First-principles data

amorphous SiO$_{2}$ bearing 4.1 OH groups per square nanometer, C atom (in C6H14NSi; bonded to 2 H and 2 C; one of 2 alike) of the adsorbed product of the step O-H* + SiMe3(NC4H8) → O-SiMe2(NC4H8)* + CH4, at a coverage of 0.69/nm²
functional: r²SCAN+rVV10
remark: one small patch, and a learned potential made the glass; the surface is metastable, as it has a lower form; the product may have lower forms
r(C-H): 1.09 Å
r(C-C): 1.53 Å
Δz above the uppermost heavy atom of the adsorbate-free surface: -0.6 Å

OH/H-terminated Si(100)-(2×1) (one of each per dimer, all OH on the same side of the dimer row), C atom (in a molecule with no bond to the surface; bonded to H, O and 2 C) of intact adsorbed iPrOH, at a coverage of 0.85/nm²
functional: r²SCAN+rVV10
r(C-H): 1.10 Å
r(C-O): 1.44 Å
shortest C–C bond: 1.51 Å
longest C–C bond length: 1.52 Å
Δz above the uppermost heavy atom of the adsorbate-free surface: 1.6 Å

OH-terminated m-HfO$_{2}$($\bar{1}$11) (terminal OH: 2.3 nm⁻², bridging OH: 2.3 nm⁻²), C atom (bonded to H, 2 C and Hf; one of 5 alike) of intact adsorbed HfCp(NMe2)3, at a coverage of 0.76/nm²
functional: r²SCAN+rVV10
r(C-H): 1.08 Å
r(C-C): 1.41 Å
r(C-Hf): 2.53 Å
Δz above the uppermost heavy atom of the adsorbate-free surface: 3.2 Å

hydroxylated α-Al2O3(0001), with 15.3 bridging OH per nm², C atom (in C6H6N; bonded to H and 2 C; one of 5 alike) of the adsorbed product of the step OH* + aniline → NHPh* + H2O, coverage 0.73 per nm²
functional: r²SCAN+rVV10
remark: the product may have lower forms
r(C-H): 1.08 Å
r(C-C): 1.39 Å
Δz above the uppermost heavy atom of the adsorbate-free surface: 4.4 Å

Mo(110) slab with a p(2×1) array of O adatoms in threefold-coordinated hollows (½ monolayer), C atom (bonded to 3 H and O; C-O 1.40 Å; one of 2 alike) of intact adsorbed Hf(OMe)4, at a coverage of 0.89/nm²
functional: r²SCAN+rVV10
r(C-H): 1.09 Å
Δz above the uppermost heavy atom of the adsorbate-free surface: 3.3 Å